Relaxed structures from a DFT study of S on N's site at the threading mixed (a+c) dislocation in AlN (P63mc)

They can include metastable forms and reference structures, such as a clean host or a free molecule. Learned potentials proposed many of the starting structures, and made any amorphous part.

The defect in the dipole's cell (Al336N335S, net moment 1 μB), relaxed in r2SCAN:
672
Lattice="18.421 -18.8895 1.8583 18.7425 18.8895 -2.6399 0 0 9.9566" pbc="T T T"
N 22.908 11.654 -1.531
Al 27.487 7.234 -1.403
N 16.732 11.74 -1.443
N 19.852 11.695 -1.401
Al 25.942 9.853 -1.262
Al 13.515 9.909 -1.172
N 18.552 14.415 -1.178
N 21.601 14.374 -1.248
N 15.465 14.491 -1.196
Al 24.436 7.208 -1.077
Al 26.068 4.578 -1.046
Al 15.116 7.198 -1.005
Al 22.882 9.871 -0.989
Al 24.473 12.52 -1.004
Al 18.262 7.215 -0.882
Al 21.369 7.202 -0.907
Al 16.666 9.919 -0.929
Al 19.796 9.894 -0.876
Al 15.185 12.656 -0.876
N 20.429 17.102 -0.93
N 17.358 17.167 -0.887
Al 27.889 2.025 -0.775
Al 16.833 4.516 -0.804
Al 19.955 4.521 -0.775
Al 23.033 4.522 -0.847
Al 18.328 12.6 -0.753
Al 21.425 12.57 -0.797
Al 24.833 1.856 -0.69
Al 34.54 1.047 -0.583
Al 31.409 1.266 -0.638
Al 18.673 1.823 -0.589
Al 21.757 1.823 -0.617
Al 29.6 -0.511 -0.54
Al 17.063 15.343 -0.503
Al 20.127 15.289 -0.525
Al 26.628 -0.784 -0.433
N 31.875 4.689 -0.282
Al 18.946 18.019 -0.22
S 30.61 -4.182 -0.136
Al 9.45 0.453 -0.067
Al 33.416 3.724 -0.065
Al 28.461 -3.365 -0.004
N 7.098 4.407 -0.015
Al 6.568 0.779 0.068
Al 3.517 0.871 0.087
Al 13.178 -3.683 0.235
N 28.979 4.643 0.338
N 8.828 7.079 0.283
Al 5.435 3.535 0.397
N 10.39 9.873 0.404
N 10.376 4.262 0.471
N 27.438 7.249 0.477
Al 30.362 -6.328 0.579
N 8.73 -4.671 0.642
Al 8.624 3.427 0.602
N 11.964 7.103 0.638
N 25.9 9.881 0.623
Al 11.768 -6.375 0.713
Al 30.554 3.889 0.749
Al 7.188 6.195 0.692
N 13.528 9.913 0.746
N 7.181 -7.28 0.801
N 26.053 4.556 0.835
N 24.415 7.21 0.81
Al 29.016 6.402 0.897
N 15.13 7.186 0.908
N 22.855 9.889 0.903
N 24.42 12.561 0.883
Al 10.257 -9.024 0.983
Al 10.281 -3.876 1.008
N 32.728 -1.503 1.036
N 13.678 4.408 0.956
N 23.041 4.509 1.045
Al 10.361 6.112 1.029
N 18.27 7.211 1.022
N 21.366 7.202 0.988
Al 27.473 9.005 1.048
N 16.668 9.927 0.982
N 19.785 9.907 1.023
N 15.168 12.666 1.029
N 27.934 1.949 1.11
N 16.853 4.496 1.104
N 19.971 4.509 1.126
N 21.384 12.599 1.099
Al 8.751 -6.418 1.212
N 5.845 -4.58 1.184
Al 32.467 -3.321 1.236
N 24.859 1.826 1.208
Al 11.934 8.955 1.172
N 18.298 12.623 1.15
N 29.57 -0.555 1.337
N 34.532 1.071 1.32
N 31.427 1.387 1.26
N 12.503 1.611 1.325
N 15.603 1.764 1.306
N 18.694 1.804 1.313
N 21.779 1.805 1.283
Al 25.983 6.344 1.312
Al 13.557 11.735 1.346
Al 27.624 3.742 1.393
Al 13.558 6.253 1.409
Al 24.412 8.983 1.379
N 20.05 15.327 1.371
N 16.947 15.369 1.391
N 7.81 -1.972 1.509
N 20.505 -0.903 1.511
N 23.58 -0.895 1.484
N 26.642 -0.831 1.461
Al 12.16 3.438 1.534
Al 22.928 6.307 1.545
Al 15.085 9.011 1.462
N 4.753 -1.836 1.628
N 11.322 -1.333 1.633
N 14.348 -0.994 1.63
N 17.427 -0.915 1.557
Al 24.611 3.635 1.633
Al 16.717 6.314 1.596
Al 19.839 6.314 1.636
Al 18.226 9.015 1.595
Al 21.337 8.99 1.565
Al 16.705 11.729 1.638
Al 22.92 11.651 1.559
N 22.33 -14.389 1.719
N 19.219 -14.329 1.744
Al 7.402 -3.752 1.743
N 19.222 -3.61 1.736
N 22.303 -3.614 1.698
N 25.404 -3.592 1.723
Al 34.335 -0.753 1.7
Al 15.32 3.583 1.711
Al 21.544 3.614 1.744
Al 19.841 11.688 1.679
N 18.882 18.059 1.678
Al 31.331 -0.506 1.8
N 9.421 0.485 1.794
Al 18.448 3.616 1.769
N 33.389 3.795 1.804
Al 21.569 14.357 1.836
Al 15.289 14.469 1.798
N 16.159 -14.26 1.908
N 20.931 -11.686 1.872
N 24.075 -11.744 1.921
N 22.537 -9.025 1.916
N 20.922 -6.317 1.855
N 24.038 -6.327 1.873
N 16.164 -3.632 1.856
N 28.536 -3.468 1.905
Al 23.36 0.922 1.916
Al 26.462 1.002 1.855
Al 29.574 1.367 1.908
Al 18.478 14.398 1.885
Al 18.869 -17.963 1.986
N 17.835 -11.642 1.98
N 19.423 -8.992 1.952
N 25.678 -9.044 2.023
N 17.833 -6.307 1.952
N 27.184 -6.29 2.017
Al 4.425 -3.644 2.007
N 6.574 0.818 1.957
Al 14.126 0.835 2.005
N 3.531 0.899 1.986
Al 17.191 0.901 1.981
Al 20.271 0.91 1.959
N 16.339 -8.978 2.132
N 13.151 -3.759 2.101
Al 25.164 -1.761 2.143
Al 28.264 -1.619 2.147
Al 33.047 2.013 2.064
Al 20.389 17.079 2.145
Al 20.74 -15.293 2.232
N 14.774 -6.341 2.184
Al 19.001 -1.8 2.192
Al 22.077 -1.797 2.153
Al 11.179 0.521 2.178
Al 17.31 17.132 2.189
Al 17.677 -15.237 2.323
N 14.768 -11.603 2.258
Al 15.939 -1.823 2.276
Al 9.494 -1.488 2.341
Al 6.363 -1.017 2.295
N 5.457 3.569 2.304
Al 22.47 -12.621 2.425
Al 17.725 -4.506 2.443
Al 20.784 -4.507 2.353
Al 23.878 -4.502 2.351
Al 27.01 -4.437 2.437
Al 12.899 -1.97 2.395
Al 3.272 -0.922 2.367
Al 19.374 -12.576 2.46
Al 20.973 -9.905 2.504
Al 24.089 -9.941 2.536
N 13.265 -8.973 2.454
Al 19.391 -7.201 2.513
Al 22.483 -7.218 2.468
N 30.39 -6.232 2.47
N 8.644 3.437 2.495
N 30.418 3.718 2.516
Al 17.895 -9.878 2.62
Al 25.611 -7.213 2.55
N 11.716 -6.344 2.592
N 7.212 6.21 2.6
Al 16.318 -12.529 2.656
N 11.724 -11.597 2.678
Al 27.226 -9.975 2.717
Al 16.338 -7.203 2.69
Al 14.714 -4.553 2.651
Al 8.203 1.594 2.657
Al 5.124 1.741 2.672
Al 2.047 1.805 2.688
Al 28.738 -7.184 2.805
N 10.151 -3.659 2.778
Al 31.962 4.613 2.831
N 28.957 6.362 2.777
N 8.817 8.889 2.775
Al 14.838 -9.853 2.886
N 10.205 -8.997 2.864
N 27.426 8.979 2.931
Al 13.295 -7.21 3.014
Al 30.409 -4.377 3.034
Al 7.098 4.366 3.049
N 10.414 6.114 2.952
Al 13.296 -12.475 3.054
N 8.693 -6.362 3.091
Al 11.707 -4.557 3.108
N 32.159 -3.464 3.086
N 11.964 8.947 3.093
N 25.93 6.311 3.198
N 13.552 11.76 3.245
Al 11.787 -9.855 3.274
N 27.525 3.67 3.258
N 13.586 6.241 3.319
Al 8.791 7.06 3.347
N 24.375 8.966 3.268
N 12.141 3.448 3.426
N 22.888 6.283 3.439
N 15.099 9.017 3.374
N 22.905 11.656 3.448
Al 10.266 -7.251 3.458
N 24.548 3.596 3.525
Al 29.092 4.618 3.458
N 16.712 6.303 3.501
N 19.815 6.299 3.536
N 18.221 9.021 3.498
N 21.317 8.985 3.46
Al 10.331 9.837 3.488
N 16.708 11.765 3.548
N 7.296 -3.664 3.608
N 34.25 -0.759 3.581
N 15.299 3.563 3.617
N 21.498 3.584 3.643
Al 10.412 4.286 3.555
Al 27.487 7.234 3.576
N 19.843 11.701 3.578
N 31.296 -0.552 3.669
N 18.414 3.592 3.672
Al 11.945 7.114 3.699
Al 25.941 9.853 3.717
N 21.591 14.377 3.728
N 15.362 14.564 3.721
Al 8.847 -4.628 3.762
N 23.31 0.885 3.817
N 26.412 0.959 3.757
N 29.525 1.299 3.797
Al 13.501 9.931 3.822
N 18.522 14.426 3.783
N 18.878 -17.938 3.888
Al 7.226 -7.261 3.9
N 4.346 -3.596 3.897
N 14.099 0.8 3.9
N 17.155 0.867 3.88
N 20.228 0.877 3.859
N 33.026 2.046 3.942
Al 26.067 4.578 3.932
Al 24.435 7.208 3.901
N 25.121 -1.797 4.046
N 28.209 -1.668 4.038
Al 13.653 4.453 4.017
Al 15.112 7.203 3.976
Al 22.88 9.872 3.989
Al 24.472 12.52 3.973
N 20.42 17.106 4.045
N 20.754 -15.267 4.134
N 18.958 -1.834 4.091
N 22.034 -1.83 4.054
Al 32.643 -1.658 4.082
N 11.158 0.552 4.052
Al 23.032 4.523 4.13
Al 18.259 7.221 4.096
Al 21.368 7.204 4.071
Al 16.655 9.934 4.05
Al 19.792 9.898 4.101
Al 15.148 12.709 4.099
N 17.342 17.18 4.093
N 17.677 -15.211 4.217
N 15.897 -1.863 4.171
N 9.435 -1.379 4.241
N 6.301 -0.961 4.197
Al 27.888 2.024 4.2
Al 16.832 4.518 4.175
Al 19.953 4.523 4.204
Al 18.32 12.611 4.226
Al 21.421 12.572 4.181
N 22.479 -12.6 4.327
Al 5.851 -4.6 4.283
N 17.678 -4.536 4.335
N 20.743 -4.533 4.251
N 23.832 -4.53 4.255
N 26.915 -4.488 4.331
N 12.879 -2.025 4.273
N 3.21 -0.874 4.266
Al 31.401 1.235 4.331
Al 24.83 1.857 4.287
N 19.37 -12.558 4.356
N 20.964 -9.899 4.403
N 24.093 -9.939 4.442
N 19.361 -7.212 4.408
N 22.465 -7.23 4.37
Al 34.499 0.993 4.381
Al 12.504 1.678 4.396
Al 15.586 1.796 4.381
Al 18.672 1.824 4.389
Al 21.755 1.824 4.361
Al 20.118 15.292 4.447
N 16.299 -12.508 4.541
N 17.871 -9.872 4.512
N 25.602 -7.235 4.461
N 14.649 -4.59 4.534
Al 26.609 -0.786 4.545
Al 29.568 -0.511 4.46
N 8.151 1.661 4.548
Al 17.047 15.357 4.478
Al 17.397 -17.019 4.617
N 16.292 -7.218 4.578
Al 7.752 -2.045 4.609
Al 17.41 -0.891 4.636
Al 20.481 -0.884 4.59
Al 23.552 -0.872 4.562
N 1.999 1.847 4.586
N 5.082 1.79 4.571
N 28.711 -7.267 4.693
Al 4.715 -1.866 4.706
Al 11.293 -1.213 4.729
Al 14.334 -0.951 4.707
N 31.877 4.676 4.695
Al 19.253 -14.366 4.828
Al 22.348 -14.42 4.795
N 14.797 -9.861 4.772
N 29.937 -4.532 4.821
Al 19.204 -3.594 4.817
Al 22.269 -3.597 4.776
Al 25.339 -3.567 4.804
Al 28.374 -3.447 4.835
Al 18.944 18.025 4.762
N 13.25 -12.496 4.931
N 13.236 -7.239 4.897
Al 20.908 -6.306 4.933
Al 24.007 -6.314 4.945
Al 16.161 -3.606 4.943
Al 9.447 0.453 4.912
Al 33.416 3.703 4.909
Al 16.215 -14.303 5
Al 24.066 -11.758 4.991
Al 20.943 -11.701 4.952
Al 19.431 -8.991 5.035
Al 22.527 -9.024 4.991
Al 17.836 -6.295 5.037
N 11.621 -4.637 4.975
Al 6.564 0.779 5.046
N 7.098 4.408 4.964
Al 17.868 -11.657 5.067
Al 25.65 -9.048 5.089
Al 27.124 -6.272 5.083
Al 3.508 0.87 5.066
N 11.74 -9.879 5.155
Al 16.365 -8.978 5.222
Al 13.177 -3.683 5.214
N 10.207 -7.283 5.336
Al 30.258 -6.36 5.319
Al 14.794 -6.322 5.279
N 28.99 4.634 5.319
N 8.828 7.086 5.265
Al 14.823 -11.627 5.353
Al 5.433 3.535 5.375
N 10.381 9.893 5.403
Al 13.309 -8.987 5.549
N 10.377 4.266 5.451
N 27.441 7.245 5.455
N 8.728 -4.671 5.621
Al 8.624 3.429 5.581
N 11.965 7.116 5.616
N 25.902 9.878 5.601
Al 11.767 -6.376 5.692
Al 30.563 3.86 5.729
Al 7.189 6.198 5.672
N 13.513 9.978 5.736
Al 11.786 -11.626 5.777
N 7.179 -7.279 5.78
N 26.054 4.557 5.812
N 24.416 7.209 5.788
N 13.677 4.414 5.934
Al 29.021 6.395 5.874
N 15.124 7.202 5.887
N 22.857 9.886 5.881
N 24.425 12.559 5.86
Al 10.257 -9.024 5.962
Al 10.28 -3.877 5.985
N 32.7 -1.481 5.965
N 23.04 4.51 6.023
Al 10.363 6.119 6.007
N 18.268 7.214 5.999
N 21.366 7.201 5.966
Al 27.475 9.002 6.026
N 16.667 9.937 5.956
N 19.787 9.903 6
N 15.171 12.729 6.014
N 27.934 1.951 6.086
N 16.851 4.5 6.082
N 19.969 4.51 6.104
Al 11.935 8.977 6.148
N 18.313 12.623 6.129
N 21.392 12.596 6.078
Al 8.75 -6.418 6.19
N 5.841 -4.579 6.162
N 31.416 1.41 6.224
N 24.855 1.831 6.185
N 29.564 -0.537 6.336
N 34.52 1.08 6.28
N 12.503 1.613 6.303
N 15.602 1.766 6.285
N 18.693 1.805 6.291
N 21.777 1.807 6.261
Al 25.984 6.344 6.29
Al 13.494 11.857 6.308
N 20.104 15.329 6.344
N 26.62 -0.813 6.436
Al 27.625 3.744 6.368
Al 13.557 6.261 6.387
Al 15.075 9.038 6.434
Al 24.414 8.982 6.357
N 17.108 15.38 6.374
N 17.343 -16.988 6.51
Al 32.543 -3.237 6.535
N 7.808 -1.971 6.487
N 17.426 -0.915 6.535
N 20.501 -0.902 6.49
N 23.572 -0.892 6.461
Al 12.16 3.441 6.512
Al 22.928 6.307 6.523
Al 21.338 8.988 6.543
Al 22.926 11.647 6.537
N 4.748 -1.835 6.605
N 11.322 -1.332 6.611
N 14.347 -0.993 6.609
Al 24.61 3.638 6.612
Al 16.713 6.32 6.573
Al 19.838 6.315 6.613
Al 18.224 9.018 6.571
Al 16.703 11.736 6.602
N 22.327 -14.39 6.698
N 19.213 -14.336 6.723
Al 7.4 -3.752 6.72
N 19.219 -3.611 6.715
N 22.295 -3.613 6.678
N 25.383 -3.583 6.712
N 28.409 -3.411 6.737
Al 34.321 -0.741 6.68
Al 15.319 3.586 6.689
Al 18.446 3.618 6.747
Al 21.543 3.615 6.722
Al 19.848 11.68 6.656
N 18.924 18.072 6.657
N 20.919 -6.318 6.834
Al 30.066 -4.293 6.768
N 16.163 -3.632 6.835
Al 31.33 -0.501 6.786
N 9.42 0.486 6.773
Al 26.457 1.013 6.834
N 33.388 3.797 6.781
Al 21.6 14.353 6.814
N 16.155 -14.27 6.884
N 20.929 -11.689 6.851
N 24.074 -11.743 6.9
N 19.422 -8.993 6.931
N 22.536 -9.025 6.895
N 17.832 -6.308 6.931
N 24.033 -6.324 6.852
N 6.573 0.819 6.935
Al 20.27 0.911 6.937
Al 23.357 0.925 6.894
Al 29.575 1.384 6.897
Al 18.565 14.39 6.875
Al 15.493 14.509 6.859
Al 18.853 -17.972 6.965
N 17.833 -11.645 6.959
N 25.678 -9.039 7.001
N 27.169 -6.261 6.997
Al 4.422 -3.644 6.983
Al 14.126 0.836 6.983
N 3.528 0.9 6.963
Al 17.19 0.901 6.96
Al 33.045 2.017 7.047
N 16.338 -8.98 7.111
N 13.151 -3.758 7.079
Al 22.073 -1.796 7.133
Al 25.153 -1.752 7.124
Al 28.235 -1.594 7.094
Al 20.415 17.079 7.124
Al 20.736 -15.296 7.21
N 14.768 -11.608 7.237
N 14.774 -6.342 7.162
N 30.308 -6.163 7.234
Al 19 -1.799 7.171
Al 11.179 0.523 7.156
Al 17.358 17.149 7.16
Al 17.668 -15.252 7.298
Al 20.78 -4.508 7.333
Al 23.869 -4.502 7.332
Al 15.938 -1.823 7.254
Al 9.494 -1.487 7.318
Al 6.362 -1.017 7.273
Al 3.27 -0.921 7.344
N 5.458 3.572 7.282
Al 19.372 -12.58 7.438
Al 22.469 -12.621 7.403
N 13.266 -8.975 7.432
Al 22.482 -7.218 7.447
Al 17.724 -4.506 7.421
Al 26.985 -4.416 7.422
Al 12.899 -1.969 7.374
Al 20.973 -9.906 7.483
Al 24.09 -9.938 7.514
Al 19.39 -7.202 7.492
Al 25.613 -7.207 7.527
N 8.644 3.439 7.474
N 30.418 3.717 7.502
Al 16.317 -12.536 7.634
Al 17.894 -9.88 7.599
N 11.717 -6.345 7.57
Al 14.714 -4.553 7.63
Al 8.202 1.595 7.635
N 7.216 6.218 7.58
N 11.727 -11.601 7.655
Al 27.225 -9.965 7.703
Al 16.338 -7.204 7.669
Al 5.123 1.743 7.65
Al 2.046 1.807 7.666
N 10.207 -8.999 7.842
Al 28.766 -7.129 7.758
N 10.154 -3.659 7.755
Al 31.961 4.616 7.809
N 28.957 6.363 7.754
Al 14.838 -9.856 7.864
N 10.416 6.118 7.929
N 27.426 8.979 7.909
Al 13.297 -12.486 8.03
Al 13.295 -7.212 7.992
Al 7.099 4.37 8.027
N 8.696 -6.364 8.068
Al 11.709 -4.557 8.085
N 11.975 8.947 8.065
N 27.525 3.669 8.234
N 25.93 6.311 8.176
N 24.376 8.965 8.246
N 13.573 11.752 8.249
Al 11.789 -9.858 8.252
N 32.74 -3.124 8.288
N 13.587 6.241 8.298
Al 8.798 7.071 8.325
N 15.112 9.008 8.344
Al 10.268 -7.253 8.436
N 12.141 3.449 8.404
Al 29.089 4.62 8.434
N 22.89 6.282 8.418
N 21.321 8.982 8.439
N 24.548 3.595 8.503
Al 10.411 4.287 8.531
N 16.715 6.3 8.478
N 19.817 6.297 8.513
N 18.229 9.012 8.475
Al 10.362 9.869 8.452
N 7.304 -3.665 8.584
N 34.355 -0.648 8.568
N 15.299 3.563 8.595
N 21.499 3.583 8.621
Al 8.852 -4.629 8.739
N 31.351 -0.502 8.657
N 26.416 0.961 8.737
N 18.415 3.591 8.65
Al 11.946 7.114 8.676
N 20.23 0.876 8.838
N 23.314 0.884 8.795
N 29.531 1.31 8.783
N 18.872 -17.935 8.865
Al 7.23 -7.263 8.877
N 4.367 -3.596 8.873
N 14.1 0.8 8.878
N 17.156 0.867 8.858
N 33.04 2.072 8.933
N 22.042 -1.83 9.034
N 25.137 -1.793 9.028
N 28.227 -1.666 8.999
N 11.16 0.552 9.03
Al 13.653 4.452 8.995
N 20.754 -15.265 9.112
N 15.899 -1.863 9.149
N 18.962 -1.834 9.07
Al 32.783 -1.509 9.095
N 17.675 -15.209 9.191
N 20.755 -4.532 9.231
N 23.867 -4.526 9.236
N 9.439 -1.38 9.219
N 6.31 -0.96 9.174
N 3.228 -0.872 9.243
N 19.371 -12.557 9.333
N 22.482 -12.597 9.305
N 22.477 -7.225 9.35
Al 5.863 -4.602 9.26
N 17.682 -4.535 9.314
N 27.039 -4.446 9.34
N 12.881 -2.025 9.251
N 20.967 -9.897 9.381
N 24.102 -9.931 9.421
N 19.366 -7.211 9.387
N 25.637 -7.216 9.441
Al 12.504 1.679 9.374
Al 15.587 1.795 9.36
N 16.3 -12.507 9.519
N 17.872 -9.871 9.49
N 14.651 -4.589 9.513
Al 23.561 -0.872 9.542
N 8.154 1.661 9.526
N 5.088 1.791 9.548
Al 17.391 -17.016 9.59
N 27.254 -9.974 9.616
N 16.294 -7.217 9.557
Al 7.758 -2.046 9.587
Al 17.412 -0.891 9.614
Al 20.486 -0.885 9.568
N 2.011 1.852 9.564
N 14.798 -9.86 9.75
N 28.825 -7.167 9.697
Al 4.727 -1.867 9.684
Al 11.294 -1.213 9.707
Al 14.335 -0.951 9.685
Al 19.251 -14.365 9.805
Al 22.348 -14.417 9.773
Al 19.21 -3.594 9.795
Al 22.286 -3.597 9.754
Al 25.383 -3.56 9.782
N 13.25 -12.495 9.908
Al 20.944 -11.699 9.93
N 13.237 -7.238 9.875
Al 20.915 -6.306 9.911
Al 24.024 -6.311 9.925
Al 16.164 -3.607 9.921
Al 16.215 -14.303 9.978
Al 24.069 -11.753 9.969
Al 17.869 -11.657 10.045
Al 19.433 -8.99 10.013
Al 22.532 -9.021 9.97
Al 17.838 -6.295 10.015
N 11.622 -4.637 9.953
N 11.74 -9.879 10.133
Al 25.659 -9.037 10.071
Al 27.172 -6.258 10.069
Al 16.366 -8.977 10.2
Al 14.823 -11.627 10.33
N 10.208 -7.283 10.314
Al 14.795 -6.322 10.257
Al 13.309 -8.986 10.527
Al 11.786 -11.625 10.755
N 17.371 -16.957 11.488
